Calculated properties

cubic Tb4GaS3 (Pm-3m)
functional: DFT-r2SCAN
r2SCAN electron-phonon resistivity at room temperature in the lowest-resistivity direction, including any SOC correction: 19.49 micro-ohm cm

(100) tetragonal SrCdSi2P4 surface (I-4)
functional: DFT-r2SCAN
surface energy per unit area: 0.67 J m⁻²

rhombohedral CrSiSe3 (R-3), temperature: 300
functional: HSE06+D3
4-phonon scattering normalised by total scattering for heat-transporting modes at room temperature (phonon Boltzmann equation, HSE06 hybrid DFT): 4.0 %
cutoff MFP giving half of the total lattice thermal conductivity at room temperature by the BTE with the HSE06 hybrid functional: 102.4 nm

tetragonal IrCu2Ga7 (P4/mnc)
functional: DFT-r2SCAN
mass density: 8.72 g/cc
E_hull (compound itself excluded from the hull): 21 meV per atom
E_coh per atom: 3.68 eV per atom
DOS(EF): 0.22 per eV per atom

tetragonal BeGeP2 (I-42d), temperature: 300, bands: hse06, carriers: holes, doping: 19
functional: r²SCAN's bands fitted to HSE06's (with spin-orbit coupling)
band gap used in the calculation (HSE06 with spin-orbit coupling): 1.56 eV

wurtz-stannite AgCd2GaS4
functional: r²SCAN's bands fitted to HSE06's (with spin-orbit coupling)
band gap used in the calculation (HSE06 with spin-orbit coupling): 2.22 eV

tetragonal FeCo5Ga2 (I4/mmm)
functional: r²SCAN+rVV10
highest magnetic moment on any atom: 3.03 μB
spontaneous magnetization: 1.39 T
magnitude of the spin polarization at the Fermi level: 19 %
ferromagnetic stabilization energy relative to the lowest competing magnetic order: 22 meV per magnetic atom

monoclinic Mg7Al22O40 (Cm)
functional: r²SCAN0
ion-clamped dielectric constant: 2.81
wavenumber of the lowest optical phonon at the Γ point: 72 cm⁻¹
top of the phonon spectrum at Γ with the LO–TO correction applied: 953 cm⁻¹